crystal	space group	system	method	remark	result
K3In2I5	No. 12	-	PBEsol	-	orientationally averaged effective hole mass (harmonic average) 0.974 m0; G_VRH 6.14 GPa; VRH-averaged elastic modulus E 16.12 GPa; ν_VRH 0.314; longitudinal wave velocity of the polycrystalline aggregate 2.407 km/s
Cd2HgSe2S	No. 8	-	vdW-DF-C09	-	orientationally averaged effective hole mass (harmonic average) 0.121 m0
ZnWN2	No. 194	-	r2SCAN	-	orientationally averaged effective hole mass (harmonic average) 0.644 m0
LuAl3O6	No. 146	-	mBEEF	doubtful	orientationally averaged effective hole mass (harmonic average) 2.356 m0
Rb2Li2MgZnSe4	No. 21	-	r2SCAN	doubtful	orientationally averaged effective hole mass (harmonic average) 1.125 m0
LiTl4F5	No. 87	-	r2SCAN	-	orientationally averaged effective hole mass (harmonic average) 1.208 m0
Ba2Cu2SSe2	C2/m	-	r2SCAN	doubtful	orientationally averaged effective hole mass (harmonic average) 0.694 m0
Rb2Li2OBr2	I4/mmm	-	r2SCAN	doubtful	orientationally averaged effective hole mass (harmonic average) 4.791 m0
CuAu-ordered Ga0.5Al0.5N	No. 115	at 16 GPa	r2SCAN	-	orientationally averaged effective hole mass (harmonic average) 0.582 m0
Al3PAs2	No. 156	-	TASK	-	orientationally averaged effective hole mass (harmonic average) 0.433 m0
Ba4Zr3O10	No. 139	-	HISS	doubtful	orientationally averaged effective hole mass (harmonic average) 1.363 m0
NaHgBiBr3Cl3	No. 1	-	PBEsol	-	orientationally averaged effective hole mass (harmonic average) 1.871 m0; G_VRH 4.61 GPa; VRH-averaged elastic modulus E 12.02 GPa; ν_VRH 0.305; longitudinal wave velocity of the polycrystalline aggregate 1.923 km/s; transverse acoustic velocity vT in polycrystalline form 1.018 km/s
Li3H2F	P-3m1	-	r2SCAN	-	orientationally averaged effective hole mass (harmonic average) 1.192 m0
AuInSe2	C2	-	PBEsol	-	orientationally averaged effective hole mass (harmonic average) 0.351 m0; G_VRH 9.66 GPa; VRH-averaged elastic modulus E 26.05 GPa; ν_VRH 0.348; longitudinal wave velocity of the polycrystalline aggregate 2.329 km/s
Rb2InSbTe4	No. 10	-	PBEsol	doubtful: the gap is so narrow that the bands may be inverted	orientationally averaged effective hole mass (harmonic average) 0.647 m0
NaCaLaBr6	P3	-	r2SCAN	doubtful	orientationally averaged effective hole mass (harmonic average) 2.582 m0
CdLuAlSe3Te	No. 1	-	PBEsol	-	orientationally averaged effective hole mass (harmonic average) 1.342 m0
CsNaLiSb	R3m	-	LDA	doubtful: the gap is so narrow that the bands may be inverted	orientationally averaged effective hole mass (harmonic average) 0.517 m0
cubic perovskite CsHgF3	-	-	PBEsol+D3(BJ)	doubtful	orientationally averaged effective hole mass (harmonic average) 0.767 m0
NaCd2InS4	No. 121	-	r2SCAN	-	orientationally averaged effective hole mass (harmonic average) 0.526 m0
MnBeZn2O4	No. 121	-	r2SCAN	-	orientationally averaged effective hole mass (harmonic average) 2.854 m0; maximum spin magnetic moment on a single atom 4.177 Bohr magnetons
In2STeSe	Cc	-	r2SCAN-L	doubtful	orientationally averaged effective hole mass (harmonic average) 0.549 m0
Ca4MgTe4S	Immm	-	r2SCAN	-	orientationally averaged effective hole mass (harmonic average) 0.624 m0; largest normal-mode wavenumber at the simulation cell's Brillouin-zone center 268.3 1/cm
Tl2PdHgCl6	No. 12	-	PBEsol	doubtful	orientationally averaged effective hole mass (harmonic average) 1.352 m0
CaAg2Te2	No. 164	-	SCAN+rVV10	-	orientationally averaged effective hole mass (harmonic average) 0.262 m0
KAl2NbO6	No. 12	-	r2SCAN	doubtful	orientationally averaged effective hole mass (harmonic average) 1.634 m0
In3Ga2Al2As7	No. 119	-	LDA	doubtful: the gap is so narrow that the bands may be inverted	orientationally averaged effective hole mass (harmonic average) 0.065 m0
ordered MgS0.25Te0.75	No. 160	-	LDA	-	orientationally averaged effective hole mass (harmonic average) 0.451 m0
SbAlO2S	No. 99	-	BLYP	-	orientationally averaged effective hole mass (harmonic average) 0.603 m0
CaMgRb2I6	No. 6	-	LDA	doubtful	orientationally averaged effective hole mass (harmonic average) 1.198 m0
ordered InP0.8Sb0.2	No. 8	-	r2SCAN+D3(BJ)	doubtful	orientationally averaged effective hole mass (harmonic average) 0.132 m0
CsKPt3Se4	No. 42	-	r2SCAN	-	orientationally averaged effective hole mass (harmonic average) 0.854 m0; largest normal-mode wavenumber at the simulation cell's Brillouin-zone center 236.6 1/cm; energy of mixing ΔE_mix (reference states: K2Pt3Se4 and Cs2Pt3Se4, both in space group Fmmm) 5.662 meV/atom